Compound & System & Functional & net unpaired spin inside the atomic Voronoi polyhedron [electrons] \\
\hline
Si & aluminum–platinum defect pair (Al_Si–Pt_Si), charge 0, spin 1/2, about C1 symmetry, nucleus: Si with 3 Si at 2.34 to 2.36 Å and 1 Pt at 2.35 Å, with the most spin & PBEsol on HSE06 geometries & 0.155 \\